An O atom (neighbours Zn at 1.93 Å (which has 4 O), In at 2.05 Å (5 O), In at 2.13 Å (6 O); 3.23 Å from the defect) at an O vacancy (charge +2; the missing O was bonded to 3 Zn; nearest metals Zn at 2.1 Å, Zn at 2.2 Å, Zn at 2.8 Å, Zn at 2.8 Å and Zn at 3.2 Å) in amorphous ternary oxide containing indium and zinc in a mole ratio of 1 to 2 was studied in r2SCAN ΔSCF (remark: not checked against measurements; a learned potential made the glass; without the cell's charged background, about 0.2 eV higher per unit of positive charge), where its O 1s core-level binding energy shift relative to the O average in the defect-free film equals -0.88 eV.
Within r2SCAN ΔSCF on HSE06 geometries, an O atom (bonded to 1 Ga at 1.94 Å, 2 In at 2.20 to 2.24 Å and 1 Hf at 2.37 Å; 4.3 Å from the defect's centre; 1.1 Å into the amorphous In3GaZn2O8 from the interface) at an O vacancy (charge +2; 0.5 Å into the amorphous In3GaZn2O8 from the interface) in a stack of bilayer of a-HfO₂ on top of a-In₃GaZn₂O₈ (remark: atoms' shifts narrowly missed their lab check; one small model of the interface; includes a wider rearrangement of the stack) is found to have a defect-induced shift in the O 1s binding energy of the same atom of 0.67 eV.
Within HSE06 ΔSCF on r2SCAN geometries, an O atom (neighbours Ga at 1.82 Å (which has 4 O), Ga at 1.83 Å (4 O), Zn at 2.03 Å (4 O)) in amorphous ternary oxide containing gallium and zinc in a mole ratio of 2 to 1 (melt-quench model no. 3, without defects) (remark: not checked against measurements; a learned potential made the glass) is found to have an O 1s core-level binding energy shift relative to the O average in the defect-free film of 0.04 eV.
An O atom (bonded to 1 S at 1.61 Å, 1 Al at 1.93 Å and 1 In at 2.35 Å; bonded to the added S; 1.8 Å into the amorphous In3GaZn2O8 from the interface) at an O vacancy with added S (charge +6; 1.1 Å into the amorphous In3GaZn2O8 from the interface) in a stack of bilayer of a-Al₂O₃ on top of a-In₃GaZn₂O₈ was studied in r2SCAN ΔSCF on HSE06 geometries (remark: atoms' shifts narrowly missed their lab check; one small model of the interface; includes a wider rearrangement of the stack; an unsure alignment; atoms move off their sites; the passivant doesn't stay bonded at the defect), where its defect-induced shift in the O 1s binding energy of the same atom equals 4.80 eV.
Within HSE06 ΔSCF, an O atom (bonded to 1 Si at 1.63 Å and 1 Hf at 1.98 Å with an angle of 148°; 3.2 Å from the defect's centre; 0.9 Å into the amorphous HfO2 from the interface) at a Si dangling bond (backed by three Si) (charge -1; 0.3 Å into the Si from the interface) in a stack of HfO₂ on (001) silicon (remark: atoms' shifts narrowly missed their lab check; one small model of the interface) is found to have a defect-induced shift in the O 1s binding energy of the same atom of -0.36 eV.
Within HSE06 ΔSCF, an O atom (bonded to 1 H at 0.98 Å and 2 In at 2.11 to 2.20 Å; bonded to the added H; 4.1 Å into the amorphous InGaZnO4 from the interface) at C on O's site with added H (charge +7; 2.8 Å into the amorphous InGaZnO4 from the interface) in a stack of bilayer of a-Al₂O₃ on top of a-InGaZnO₄ (remark: atoms' shifts narrowly missed their lab check; one small model of the interface; includes a wider rearrangement of the stack; an unsure alignment; atoms move off their sites) is found to have an oxygen 1s binding energy minus its average over the interior of the amorphous InGaZnO₄ lacking the defect of 2.15 eV.
An O atom (neighbours In at 2.15 Å (which has 5 O), In at 2.16 Å (6 O), In at 2.18 Å (6 O), In at 2.42 Å (5 O); 2.75 Å from the defect) at an O vacancy (charge 0; the missing O was bonded to 4 In; nearest metals In at 1.8 Å, In at 1.9 Å, In at 2.2 Å, In at 2.9 Å and In at 3.5 Å) in non-crystalline In₂O₃ was studied in r2SCAN ΔSCF (remark: not checked against measurements; a learned potential made the glass; it may ionize in a larger cell), where its O 1s core-level binding energy shift relative to the O average in the defect-free film equals -0.02 eV.
Within r2SCAN ΔSCF on r2SCAN+rVV10 geometries, an O atom (bonded to C; O-C 1.15 Å) of intact adsorbed Cr(CO)6 on monoclinic HfO₂(1̄11) hydroxylated to 2.3 bridged and 2.3 terminal OH groups/nm² (surface coverage 0.76 nm⁻²) (remark: not checked against measurements; a bond of the surface opens) is found to have a ΔBE(O 1s) vs. O bonded to C in Cr(CO)₆(g) of -1.88 eV, an initial-state contribution to the O 1s core-level shift relative to O bonded to C in gas-phase Cr(CO)₆ of -0.82 eV and a final-state effect on the O 1s core-electron binding energy shift from O bonded to C in gaseous Cr(CO)₆ of -1.06 eV.
An O atom (neighbours In at 2.23 Å (which has 6 O), In at 2.23 Å (6 O), In at 2.23 Å (6 O)) in amorphous oxide with a metal composition of In:Ga:Zn = 4:1:1 (melt-quench model no. 7, without defects) was studied in r2SCAN ΔSCF (remark: not checked against measurements; a learned potential made the glass), where its O 1s core-level binding energy shift relative to the O average in the defect-free film equals -0.82 eV.
An O atom (bonded to S) of intact adsorbed MeSO3H on clean TiN(100) (surface coverage 0.86 nm⁻²) was studied in RPBE ΔSCF on r2SCAN+rVV10 geometries (remark: not checked against measurements; at best metastable, as a reacted form is lower; the hole is probably overscreened in this small cell; a charge-transfer final state, so the main line may lie higher), where its core-level O 1s binding-energy shift (relative to O bonded to S in gaseous MeSO3H, 1.43 Å from its heavy neighbour, after adding the adsorbate-free surface's work function) equals -1.93 eV.
Within PBEsol ΔSCF on r2SCAN geometries, an O atom (bonded to 1 Si at 1.61 Å and 2 Al at 1.83 to 1.97 Å; bonded to the added Si; 3.8 Å into the amorphous Al2O3 from the electrode's outer plane) at Si on Al's site (3.1 Å into the amorphous Al2O3 from the electrode's outer plane) in a stack of amorphous Al₂O₃ sandwiched between W(110) electrodes with 6.2 additional O atoms/nm² (remark: atoms' shifts narrowly missed their lab check; one small model of the interface; the stack has a lower, rebuilt form; includes a wider rearrangement of the stack) is found to have a defect-induced shift in the O 1s binding energy of the same atom of 0.91 eV, an O 1s core-level shift in the initial-state approximation, with respect to the same atom in the absence of the defect of 0.86 eV and an O 1s chemical shift due to final-state effects, relative to the same atom in the defect-free system of 0.05 eV.
An O atom (neighbours Ga at 1.89 Å (which has 4 O), Ga at 1.93 Å (4 O), Zn at 2.04 Å (4 O), Zn at 2.12 Å (4 O); 2.56 Å from the defect) at an O vacancy holding one H (charge +1; as H on metal; the missing O was bonded to 2 Ga and 1 Zn; nearest metals Ga at 1.7 Å, Zn at 2.2 Å, Ga at 2.9 Å, Ga at 3.0 Å and Zn at 3.3 Å) in amorphous oxide with a metal composition of In:Ga:Zn = 1:2:1 was studied in LAK ΔSCF on r2SCAN geometries (remark: not checked against measurements; a learned potential made the glass; includes a lasting rearrangement of the glass; without the cell's charged background, about 0.2 eV higher per unit of positive charge), where its O 1s core-level binding energy shift relative to the O average in the defect-free film equals 1.12 eV.
The Ga_Al–La_Al complex in α-Al₂O₃ (No. 167) (charge -2, atom: O with 2 Al at 1.77 to 1.86 Å and 1 La at 2.10 Å, 2.1 Å from the defect) was studied in HSE06 ΔSCF on r2SCAN geometries (remark: such values missed their lab check), where its O 1s core-level shift relative to the perfect crystal equals -2.50 eV.
An O atom (bonded to 3 Hf at 1.95 to 2.24 Å; 5.6 Å into the amorphous HfO2 from the interface) in a stack of bilayer of a-HfO₂ on top of a-InGaZn₄O₇ was studied in HSE06 ΔSCF (remark: atoms' shifts narrowly missed their lab check; one small model of the interface), where its core-level shift (CLS) of O 1s from its mean binding energy at interior sites of the amorphous HfO₂ equals 0.34 eV.
An O atom (in ClOV; bonded to V; accepting an H bond from O) of the adsorbed product of the step O-VOCl2* + H → O-VOCl* + HCl (earlier: VOCl3 binds at O-H and loses Cl as HCl) on hydroxylated α-cristobalite SiO₂(101) (single silanols, 4.9 OH/nm²) (surface coverage 0.61 nm⁻²) was studied in HSE06 ΔSCF on r2SCAN+rVV10 geometries (remark: not checked against measurements; the product may have lower forms), where its ΔBE(O 1s) vs. O bonded to V in VOCl₃(g) equals -1.77 eV.
An O atom (bonded to 1 W at 1.77 Å and 1 In at 2.19 Å with an angle of 147°; bonded to the added W; 0.6 Å into the bixbyite In2O3 from the interface) at W on In's site with added H (charge +3; spin moment 1 μB; at the interface) in a stack of amorphous Al₂O₃ on the (001) surface of bixbyite In₂O₃ was studied in HSE06 ΔSCF (remark: atoms' shifts narrowly missed their lab check; one small model of the interface; the mean of any spin-split line; includes a wider rearrangement of the stack), where its defect-induced shift in the O 1s binding energy of the same atom equals 2.02 eV.